According to MACE-MPA-0 (machine-learned potential), the strontium zirconium tin oxide Sr₂ZrSnO₆ in I4/m, #87 (uniaxial ε_[001] = +1.6%, ε_⊥ = 0) has an energy relative to the unstrained cell of 3.239 meV/atom and a uniaxial stress, positive in tension of 4.483 GPa.

At the PET-OMAD-S (machine-learned potential) level, Ba2TiSnO6 in P4mm (+2% biaxial strain in the (001) plane, other dimensions held) shows an energy relative to the unstrained cell of 11.68 meV/atom and a mean in-plane stress, positive in tension of 6.611 GPa.

At the PBEsol level, 4H-zinc sulfide (biaxially strained by +1.6% in the (0001) plane) shows an energy relative to the unstrained cell of 4.411 meV/atom and a mean in-plane stress, positive in tension of 2.413 GPa.

At the BKS (force field) level, stishovite (silica) in P4₂/mnm, #136 ([110], [001] shear strain component = +0.75%) shows an energy relative to the unstrained cell of 0.368 meV/atom and a shear stress of 2.062 GPa.

At the PET-MAD-S 1.6 (machine-learned potential) level, intermetallic ZrW₂ in Fd3̄m, #227 (+1.2% uniaxial strain parallel to [111]) shows an energy relative to the unstrained cell of 2.312 meV/atom and a uniaxial stress, positive in tension of 3.264 GPa.

At the PET-OMAD-S (machine-learned potential) level, tetragonal WO3 in P4/ncc (-1.5% biaxial strain in the (100) plane) shows an energy relative to the unstrained cell of 4.200 meV/atom and a mean in-plane stress, positive in tension of -3.396 GPa.

According to PET-OMat-S (machine-learned potential), the magnesium cadmium zinc oxide MgCdZn₂O₄ in Amm2, #38 (+1.6% uniaxial strain parallel to [010]) has an energy relative to the unstrained cell of 1.086 meV/atom and a uniaxial stress, positive in tension of 1.553 GPa.

According to MACE-MPA-0 (machine-learned potential), the lithium gold antimonide Li₂AuSb in F4̄3m, #216 (+2.4% uniaxial strain parallel to [111]) has an energy relative to the unstrained cell of 2.807 meV/atom and a uniaxial stress, positive in tension of 1.986 GPa.

According to PET-MAD-S 1.6 (machine-learned potential), K₄BePAs in R3m, #160 ([11̄00], [0001] shear strain component = +3.38%) has an energy relative to the unstrained cell of 0.565 meV/atom and a shear stress of 0.162 GPa.

At the PBEsol+D3 level, MgS in P63mc (-1% uniaxial strain along [1-100]) shows an energy relative to the unstrained cell of 0.358 meV/atom and a uniaxial stress, positive in tension of -0.499 GPa.

At the PET-MAD-S 1.6 (machine-learned potential) level, titanium orthosilicate (TiSiO₄) in Cmmm, #65 (biaxially strained by +3% in the (001) plane) shows an energy relative to the unstrained cell of 20.79 meV/atom and a mean in-plane stress, positive in tension of 11.40 GPa.

According to LDA, Ge₂Si in I4̄m2, #119 (biaxially strained by +2% in the (110) plane) has an energy relative to the unstrained cell of 7.551 meV/atom and a mean in-plane stress, positive in tension of 2.734 GPa.

According to PBE, cobalt monoboride (CoB) in Pnma, #62 (uniaxial ε_[010] = +2.4%, ε_⊥ = 0) has an energy relative to the unstrained cell of 6.011 meV/atom and a uniaxial stress, positive in tension of 10.92 GPa.

At the rev-vdW-DF2 level, a 2D form of Hf₂TiS₃Se₃ (biaxial strain ε_∥ = +2%) shows an energy relative to the unstrained cell of 8.517 meV/atom and a mean in-plane stress, positive in tension of 1.725 N/m.

At the PBEsol level, K₃Li₃PAs in R3m, #160 (under biaxial strain of +1.6% in the (0001) plane, other dimensions fixed) shows an energy relative to the unstrained cell of 1.358 meV/atom and a mean in-plane stress, positive in tension of 0.599 GPa.

At the Stillinger-Weber (force field) level, Cd₂STe in R3m, #160 (uniaxial ε_[11̄00] = +3%, ε_⊥ = 0) shows an energy relative to the unstrained cell of 6.706 meV/atom and a uniaxial stress, positive in tension of 2.461 GPa.